Formula & Symmetry & Case & Method & Result \\
\hline
Mo$_{3}$VSe$_{7}$Te & Cm & - & r2SCAN+D3(BJ)-ATM & electronic density of states near the Fermi level (within about 0.4 eV) 0.419 states/eV per atom \\
Zr$_{3}$AlO & Cmcm & - & WC & electronic density of states near the Fermi level (within about 0.4 eV) 0.630 states/eV per atom \\
TaHf$_{2}$S$_{4}$TeSe & Cm & - & r2SCAN+rVV10 & electronic density of states near the Fermi level (within about 0.4 eV) 0.447 states/eV per atom; ΔH$_{mix}$ relative to TaHf$_{2}$S$_{4}$Se$_{2}$ (Cm) and TaHf$_{2}$S$_{4}$Te$_{2}$ (Cm) -1.588 meV atom⁻¹ \\
TaSn$_{4}$S$_{7}$Se$_{3}$ & P3m1 & neutral native sulfur interstitial, calculated in a cell of 45 atoms & rev-vdW-DF2 & electronic density of states near the Fermi level (within about 0.4 eV) 0.177 states/eV per atom \\
Ca3Cu2Mn2Sb4 & P-3m1 & - & DFT (PBEsol) & electronic density of states near the Fermi level (within about 0.4 eV) 0.330 states/eV per atom; largest on-site spin moment 3.770 μB \\
MnFeIrAl & R3m & platinum-on-iron substitution, 1/8 substitution & mBEEF & electronic density of states near the Fermi level (within about 0.4 eV) 0.641 states/eV per atom; spin polarisation near the Fermi level 11.34 %; net magnetic moment of the simulation cell (spin only) 6.151 μB; largest on-site spin moment 3.521 μB \\
TiTaCu & P4/nmm & - & BLYP & electronic density of states near the Fermi level (within about 0.4 eV) 0.913 states/eV per atom \\
W$_{3}$B$_{2}$ & P4/mbm & - & DFT (PBEsol) & electronic density of states near the Fermi level (within about 0.4 eV) 0.436 states/eV per atom \\